DFT results

Compound  System  Theory  Remark  Result
amorphous InGaO_x (In/Ga = 3/1)  O atom (bonded to 1 In and 2 Ga; 3.66 Å from the defect) at an O vacancy holding two H (charge +2; as one H on metal and a hydroxyl; the missing O was bonded to 3 In and 1 Ga; nearest metals In at 2.1 Å, Ga at 2.2 Å, In at 2.2 Å, In at 2.5 Å and In at 3.4 Å)  LAK on r²SCAN geometries  such values missed their lab check; a learned potential made the glass  electric quadrupole coupling constant C_Q of the O-17 nucleus 4.64 MHz
ScI3/Al3Sc(111) adsorption system (Al/Sc-terminated, precovered with 10.3 Sc atoms nm⁻²)  surface cell area 1.16 nm²  rev-vdW-DF2  this method missed its lab check on clean surfaces; an adsorbed state may be short-lived; it may split as it lands  ΔE_ads (negative for stable adsorption) -4.35 eV; adsorption energy penalty vs. the clean surface (positive = weaker binding) -0.75 eV
(101) surface of α-cristobalite SiO2 with 4.9 Q³ silanols/nm²  band of the Mo-O stretch of O bonded to Mo (one mode per cell) at the reacting site after the step O-MoOCl3* + H2S → O-MoOCl2(SH)* + HCl (earlier: MoOCl4 binds at O-H and loses Cl as HCl), cell area 1.6 nm²  rev-vdW-DF2  such values missed their lab check in r2SCAN+rVV10; the product may have lower forms  ν̃_harm 1006 1/cm
non-crystalline In–Ga–Zn oxide with [In]:[Ga]:[Zn] = 5:1:6  O atom (bonded to 2 In and 1 Zn; 3.10 Å from the defect) at an O vacancy with one H 2.5 Å away (charge -1; as H on metal; the missing O was bonded to 3 In; the metals nearest to the vacant site are In at 1.9 Å, In at 2.2 Å, In at 2.4 Å, In at 2.5 Å and Ga at 3.6 Å)  r2SCAN  such values missed their lab check; a learned potential made the glass; it may ionize in a larger cell; metals trap two of the electrons, and in HSE06 such forms are almost never as stable as charge +1; includes a lasting rearrangement of the glass  electric quadrupole coupling constant C_Q of the O-17 nucleus 4.93 MHz; electric field gradient asymmetry parameter 0.71